DFT results

gaseous MoCp, name: (cyclopentadienyl)molybdenum by ωB97M-V//ωB97X-D3(BJ) => electron affinity E(optimized neutral) − E(optimized anion) 0.94 eV